With r2SCAN meta-GGA, we obtain for trigonal Ti8C3Sb2N3 in P-3m1 a unscreened plasma energy of free electrons of 3.82 eV, a least unscreened plasma energy over polarisations of 2.67 eV, a lowest plasmon of 15.88 eV, a plasmonic quality −ε1/ε2 at 633 nm of 0.41, a sunlight absorbed by an opaque piece of 38 % and a daylight through a 10 nm film of 30 %.
Calculations on orthorhombic Zr2Tc in Cmcm with r2SCAN meta-GGA yield a field gradient Vzz (Tc) of 5.32 ×10²¹ V/m², a field gradient's asymmetry (Tc) of 0.56, a quadrupole coupling size (Tc) of 16.6 MHz and a highest NQR line (Tc) of 2.69 MHz.
With r2SCAN meta-GGA, we obtain for monoclinic Ti3Ga7 in C2/m an absorption of a small sphere in water (400 to 700 nm) of 11 μm²/μm³ and an absorption of a small sphere in water (700 to 1350 nm) of 4.3 μm²/μm³.
With r2SCAN meta-GGA, we obtain for monoclinic Ca2Ir2Al3 in C2/m an interband ε2 (0.5 eV) of 66, an interband ε2 (0.75 eV) of 38, an interband ε2 (1 eV) of 30, an interband ε2 (1.25 eV) of 23, an interband ε2 (1.5 eV) of 19 and an interband ε2 (2 eV) of 10.
Calculations on rhombohedral ordered GeTe0.875Se0.125 in R3m with r2SCAN+rVV10 yield a bulk over shear modulus of 1.33, a longitudinal sound speed of 3.49 km/s, a transverse sound speed of 2.14 km/s, a mean sound speed of 2.36 km/s, a Debye temperature of 235 K and a minimum lattice thermal conductivity of 0.48 W/(m K).
Calculations on trigonal Sc2Rh3Sn in P-3m1 with r2SCAN meta-GGA yield a permittivity at 633 nm (ε1) of 0.97 and a permittivity at 633 nm (ε2) of 14.
Calculations on tetragonal Pd5Bi4 in I4/m with r2SCAN meta-GGA yield a reflectance (450 nm) of 57 %, a reflectance (550 nm) of 61 %, a reflectance (633 nm) of 62 % and a reflectance (650 nm) of 63 %.
Calculations on tetragonal Co2Ni9Ir in P4/mmm with r2SCAN meta-GGA yield a net magnetic moment of 0.96 μB/atom.
With r2SCAN+U, we obtain for orthorhombic Sr2La2CuMnO8 in Pmmm a nearest neighbours (Cu–O) of 1.92 Å, a nearest neighbours (Mn–O) of 1.92 Å, a nearest neighbours (La–O) of 2.35 Å and a nearest neighbours (Sr–O) of 2.42 Å.
Calculations on rhombohedral FePd2Ag in R3m with r2SCAN meta-GGA yield a site moments (Fe) of 3.31 μB.
Calculations on Mg3PtAl3Ge2 in P-62m with r2SCAN meta-GGA yield a wavelength (dip in reflectance) of 480 nm and a reflectance (dip in reflectance) of 53 %.
Calculations on monoclinic ordered CaAuIn0.5Al1.5 in Cm with r2SCAN meta-GGA yield a permittivity at 633 nm (ε1) of 0.15 and a permittivity at 633 nm (ε2) of 23.
With r2SCAN meta-GGA, we obtain for orthorhombic Sr11Zn4In9 in Cmmm a nearest neighbours (Zn–In) of 3.07 Å, a nearest neighbours (Sr–Zn) of 3.14 Å and a nearest neighbours (Sr–In) of 3.45 Å.
Calculations on hexagonal YPtGe in P-6m2 with r2SCAN meta-GGA yield a states at the Fermi level per eV per atom of its element (Y 4d) of 0.62, a states at the Fermi level per eV per atom of its element (Pt 5d) of 0.22, a states at the Fermi level per eV per atom of its element (Ge 4s) of 0.021 and a states at the Fermi level per eV per atom of its element (Ge 4p) of 0.42.
Calculations on monoclinic YNiTe2 in P2/m with HSE06 hybrid DFT yield a sizes of the largest moments within atomic spheres (Ni) of 0.87 μB.
Calculations on monoclinic Cd3Se2S in Cc with r2SCAN+rVV10 yield a mean Bader basin volume (Cd) of 21.6 Å³, a mean Bader basin volume (Se) of 34.2 Å³ and a mean Bader basin volume (S) of 30.0 Å³.
With r2SCAN meta-GGA, we obtain for NaBiWO4(SeO4) in I-4 a field gradient Vzz (Na) of 0.047 ×10²¹ V/m², a field gradient's asymmetry (Na) of 0.00, a quadrupole coupling size (Na) of 0.119 MHz, a highest NQR line (Na) of 0.060 MHz, a field gradient Vzz (Bi) of -14.3 ×10²¹ V/m² and a field gradient's asymmetry (Bi) of 0.00.
With r2SCAN meta-GGA, we obtain for AgZn in I41/amd a mean Bader basin volume (Ag) of 17.6 Å³ and a mean Bader basin volume (Zn) of 13.6 Å³.
Calculations on monoclinic Na2Ca3PuS6 in C2/m with r2SCAN meta-GGA yield an electron mass (at 9° from the normal to the ab plane) of 3.7 m_e, an electron mass (along b) of 23 m_e and an electron mass (at 9° from a) of 25 m_e.
With r2SCAN meta-GGA, we obtain for Sc2RhGa5 in I4/mmm an interband ε2 (0.5 eV) of 87, an interband ε2 (0.75 eV) of 61, an interband ε2 (1 eV) of 39, an interband ε2 (1.25 eV) of 28, an interband ε2 (1.5 eV) of 26 and an interband ε2 (2 eV) of 23.
With r2SCAN meta-GGA, we obtain for double perovskite Ba2ZnReO6 a quadrupole coupling size (Zn) of 0.659 MHz, a highest NQR line (Zn) of 0.198 MHz, a field gradient Vzz (O) of 4.83 ×10²¹ V/m², a field gradient's asymmetry (O) of 0.48, a quadrupole coupling size (O) of 2.99 MHz and a highest NQR line (O) of 0.861 MHz.
Calculations on tetragonal NiAuAl in I4mm with r2SCAN meta-GGA yield a states at the Fermi level per eV per atom of its element (Ni 3d) of 0.50, a states at the Fermi level per eV per atom of its element (Au 5d) of 0.079 and a states at the Fermi level per eV per atom of its element (Al 3p) of 0.25.
Calculations on tetragonal MnCu3 in I4/mmm with r2SCAN meta-GGA yield an electrons per atom (filled shells, Mn 3d) of 5.6, a band centre from the Fermi level (filled shells, Mn 3d) of -3.33 eV, an electrons per atom (filled shells, Cu 3d) of 9.8 and a band centre from the Fermi level (filled shells, Cu 3d) of -3.29 eV.
Calculations on triclinic La3InCrS7 in P1 with r2SCAN meta-GGA yield a band centre from the valence band top (filled shells, In 5s) of -7.69 eV, an electrons per atom (filled shells, In 5p) of 1.5, an electrons per atom (filled shells, S 3p) of 4.7 and a band centre from the valence band top (filled shells, S 3p) of -3.42 eV.